Simulation summary

[a collision-limit estimate on ωB97M(2)//PBE0-D3(BJ) with Lindemann falloff] gas-phase reaction CH2CNCCH → CH2CN + CHC (remark: not checked against measurements): log10 of an upper bound on the rate constant in s⁻¹ (300 °C, in 100 Pa of N2) = -14.4
[RPBE on r2SCAN geometries] Sb at an Zr site in a-Zr₄₁Si₁₁N₄₈, unweighted average over sites (remark: not checked against measurements; a learned potential made the glass; some hops differ from the host atom's; only 2 sites gave a value; sites were chosen for an easy hop of the host's atom): binding energy to a neighbouring Zr vacancy (positive if they attract) = -0.57 eV, activation energy of the vacancy hop relative to Zr's own (barrier difference less binding) = -1.18 eV
[HSE06+D3(BJ)] W_Hf near the amorphous HfO₂/WSe₂ monolayer heterointerface, within a-HfO₂, 2.7 Å beyond interface 1, first shell of 7 O (remark: one site in one model): net spin moment (charge state -2) = 0.00 μB, length of the W atom's shortest bond, to O (charge state -2) = 1.960 Å, intrinsic atomic orbital (IAO) charge of the W atom (charge state -2) = 1.19 e
[PBEsol at r2SCAN's lattice] α-aluminum oxide in R3̄c, defect pair of nitrogen substituting for oxygen and silicon substituting for aluminum, charge -2, C1 symmetry, local vibrational mode: the only one, shared by the defect's N and Si (remark: its lab check passed, but had no case like this): harmonic wavenumber = 974 cm-1
[rev-vdW-DF2] HfCp(NMe2)3 adsorbed on θ-TaN(0001), with a full layer of NH in the places of the next N, coverage 1.12 per nm², intact (remark: not checked against measurements; an idealized termination): adsorption energy (negative if bound) = -0.81 eV
[r2SCAN+rVV10] polar orthorhombic (Pca21) HfO2 with Ca on 6.25% of the cation sites and compensating vacancies on 3.12% of the O sites, (111) film at 0% biaxial strain, one quasi-random Hf30Ca2O62 cell, uniform polarization reversal with the polar and spacer layers swapping roles: mean travel of the anions relative to the cations = 0.518 Å, effective charge of an anion over its travel = -1.96 e
[optB88-vdW//rev-vdW-DF2] adsorbed I atom on the Si-terminated TaSi₂(101̄2) surface precovered with 3.9 N(CH₃)₂/nm², surface cell area 1.53 nm² (remark: the same calculation in rev-vdW-DF2 missed its lab check on clean surfaces; the surface itself rearranges): change in adsorption energy from the clean surface (positive if weaker) = 0.31 eV
[ωB97M-V//ωB97X-D3(BJ)] gaseous NbCl4(OMe2), name: tetrachloro(dimethyl ether)niobium (remark: not checked against measurements): adiabatic ionization energy = 7.49 eV
[DFT (r2SCAN)] amorphous ternary oxide containing indium and gallium in a mole ratio of 3 to 1, O atom (bonded to 1 In and 2 Ga; 2.88 Å from the defect) at an O vacancy holding two H (charge 0; as two H on metals; the missing O was bonded to 2 In and 2 Ga; nearest metals Ga at 1.8 Å, In at 2.3 Å, Ga at 2.5 Å, In at 2.6 Å and Ga at 3.5 Å) (remark: such values missed their lab check; a learned potential made the glass): quadrupole coupling C_Q of ¹⁷O = 3.67 MHz, field-gradient asymmetry η = 0.32
[LAK on r2SCAN geometries] amorphous ternary oxide containing indium and gallium in a mole ratio of 2 to 1, O atom (bonded to 2 In and 1 Ga; 3.45 Å from the defect) at two interstitial H from a split H2 (charge 0; as one H on metal and a hydroxyl; the metals nearest to either H are In at 1.7 Å, Ga at 2.5 Å, In at 2.7 Å, In at 2.8 Å and In at 3.0 Å) (remark: such values missed their lab check; a learned potential made the glass): quadrupole coupling C_Q of ¹⁷O = 4.57 MHz
[LAK on r2SCAN geometries] low-density amorphous InGaZnO₄ (4.75 g/cm³), In atom (bonded to 5 O; 3.60 Å from the defect) at an O vacancy with one H 4.1 Å away (charge +1; as H on metal; the missing O was bonded to 2 Ga and 1 Zn; the metals nearest to the vacant site are Zn at 2.0 Å, Ga at 2.5 Å, Ga at 3.3 Å, In at 3.6 Å and In at 3.7 Å) (remark: such values missed their lab check, which had only other elements; a learned potential made the glass; includes a lasting rearrangement of the glass): quadrupole coupling C_Q of ¹¹⁵In = 86 MHz
[transition-state theory with Eckart tunneling on PBE0-D3(BJ)//ωB97X-D3(BJ)] protolytic elimination of CH₃OH from Ta(CH₃O)₄(NH₂) + NH₃ to form Ta(CH₃O)₃(NH₂)₂ in the gas phase (remark: the same calculation in ωB97M-V missed its lab check on rates): log10 of the rate constant in cm³ molecule⁻¹ s⁻¹ (100 °C, high-pressure limit) = -16.9, log10 of the rate constant in cm³ molecule⁻¹ s⁻¹ (200 °C, high-pressure limit) = -16.3, log10 of the rate constant in cm³ molecule⁻¹ s⁻¹ (300 °C, high-pressure limit) = -15.9, log10 of the rate constant in cm³ molecule⁻¹ s⁻¹ (400 °C, high-pressure limit) = -15.6
[DFT (r2SCAN)] cubic cadmium telluride, silver substituting for cadmium, total spin moment of 1 μB in the 0 charge state and 0 μB in the -1 charge state (remark: depends on the cell's size; such barriers missed their lab check, and real ones can be far lower): Marcus capture barrier (hole capture at charge -1) = 0.03 eV
[rev-vdW-DF2] SiO₂(101) (α-cristobalite, 4.9 single silanols/nm²), band of the bend of OH bonded to Si (mixed with the Si-O stretch of OH bonded to Si; the higher in wavenumber of 2 such; one mode per cell) at the reacting site after the step La-O-H* + HfCl4 → La-O-HfCl3* + HCl (earlier: LaCp3 binds at O-H and loses Cp as CpH, then H2O replaces the grafted group's Cp with OH, releasing CpH (twice)), cell area 1.6 nm² (remark: not checked against measurements; the product may have lower forms): infrared intensity (per cell, field normal to the surface) = 2.6 km/mol
[DFT (r2SCAN)] 4H-SiC in P63mc, C on Si's site next to Ga on Si's site, 4H polytype, charge -1, on the Si site with 4 C at 1.89 to 1.90 Å and the Si site with 4 C at 1.88 to 1.89 Å: Bader charge of C (one atom 1.0 Å from the defect's centre) = -1.78 e, Bader charge of C (one atom 1.5 Å from the defect's centre) = 0.09 e, Bader charge of C (one atom 2.2 Å from the defect's centre) = -2.57 e, Bader charge of C (mean over 2 atoms 2.3 Å from the defect's centre) = -2.04 e, Bader charge of Si (mean over 4 atoms 2.6 Å from the defect's centre) = 2.75 e, Bader charge of C (mean over 2 atoms 3.1 Å from the defect's centre, the lower in value of 2 sorts there) = -2.56 e
[DLPNO-CCSD(T)/CBS//B3LYP-D4 plus ωB97M-V/SMD solvation] OH⁻-mediated Si–N bond breaking in the SiF₃-NHSiH₃ cluster model of silicon nitride in water, associative attack at 1 molar etchant, with 4 more water molecules included explicitly (remark: this method missed its lab check; the vibrations don't confirm a saddle): Gibbs energy of the first transition state relative to the separated reactants (Si-O forms and H transfer, 25 °C) = 27.1 kJ/mol
[r2SCAN+rVV10] beta-Si₃N₄ (0001) (clean surface), surface Si atom (bonded to 3 N, and to O of the adsorbate; 0.2 Å below the adsorbate-free surface's top heavy atom) beside reacted iPrOH (split into C3H7O (on Si) and H (on N)), surface concentration Γ = 0.67 nm⁻² (remark: the surface is metastable, as it has a lower form; other products may be lower): shortest bond length Si-N = 1.71 Å, longest bond length Si-N = 1.80 Å, bond length Si-O (to the adsorbate) = 1.60 Å
[HSE06-D3(BJ) on r2SCAN+rVV10 geometries] one H atom on free-standing pristine monolayer 1H-WS2, where it lands: net spin moment = 1 μB, calculated gap between the filled and empty levels at Γ (in a periodic sheet of 81 atoms) = 1.30 eV
[PBEsol at r2SCAN's lattice] HfZrO4 in Pc, W on Hf's site next to interstitial O, polar orthorhombic phase, Hf and Zr in alternate (001) planes, charge +2, at a 3-fold site of O, C1 symmetry, local vibrational mode: the only one, mainly a stretch of O-O (remark: its lab check passed, but had no case like this): harmonic wavenumber = 926 cm-1
[PBEsol on r2SCAN geometries] dititanium nitride (Ti₂N) in P4₂/mnm, antimony impurity atoms dissolved, element-rich limits at μi = μi(pure element) or where a vacancy formation energy reaches zero, other compounds neglected (remark: not checked against measurements): equilibrium activation energy of diffusion as an interstitial, from its most stable site (Ti-rich) = 2.12 eV, equilibrium activation energy of diffusion as an interstitial, from its most stable site (N-rich) = 4.33 eV
[r2SCAN+rVV10 with PBEsol's Born charges and ε∞] rutile-type TiO₂ with 2 substitutional W and 1 vacancy, both on the Ti sublattice, per 16 formula units, lowest arrangement found, stress-free, space group Fmmm, the ideal rutile cell's axes a ≤ b, single domain at 0 K and fixed strain (remark: this method missed its lab check; functionals disagree on whether it's polar; undoped rutile TiO2 comes out much too soft): lowest principal static permittivity = 183, middle principal static permittivity = 201, highest principal static permittivity = 391
[r2SCAN molecular dynamics] clean W(110) surface, one impact of a neutral 50 eV Ar atom, incidence: normal, impact parameters: 1.57 Å and 1.69 Å (two first-layer W atoms), slab temperature: 0 K, depth origin: topmost host atom, positive downward (remark: one trajectory, not a mean): kinetic energy of the slab (at 0.8 fs) = 0.00 eV, kinetic energy of the slab (at 5 fs) = 0.00 eV, kinetic energy of the slab (at 9.2 fs) = 0.00 eV, kinetic energy of the slab (at 13.4 fs) = 0.00 eV, kinetic energy of the slab (at 17.7 fs) = 0.02 eV, kinetic energy of the slab (at 22.4 fs) = 0.41 eV
[hybrid DFT (HSE06)] boron nitride (BN) in F4̄3m, defect pair of magnesium substituting for boron and magnesium substituting for boron, charge 0, spin 1, about C2v symmetry, nucleus: N with 4 B at 1.53 to 1.58 Å, 4.83 Å from the atom with the most spin, mean of 2 alike (remark: probably depends on the cell's size): net p spin on the atom (in its PAW sphere) = 0.051 electrons
[HSE06-D3(BJ) on r2SCAN+rVV10 geometries] one H atom on freestanding graphene with a 21.8° 5-7 tilt boundary (remark: r2SCAN+rVV10 missed the one such barrier measured; bonds of the sheet break open; partly strain, at r2SCAN+rVV10's lattice constant): energy relative to the free atom (at the transition state for passing through) = 1.60 eV, energy relative to ½ H2 (at the transition state for passing through) = 3.86 eV, energy relative to an adatom on the pristine sheet (at the transition state for passing through) = 2.37 eV